| Compound | Space group | Method | Result |
|---|---|---|---|
| scheelite-type SrWO₄ | - | HSE | computed Eg (direct) 6.06 eV; computed fundamental gap including spin–orbit effects 6.02 eV |
| Mn₂IrAu₂ | I4/mmm, tetragonal | r²SCAN | ρ_calc 14.92 g/cm^3; E_hull (compound itself excluded from the hull) 18 meV per atom; cohesive energy per atom 4.44 eV per atom; density of states at the Fermi level 0.30 per eV per atom |